Computed values

## TiZr2Se6, sheet
r2SCAN results
ionization energy: 5.8 eV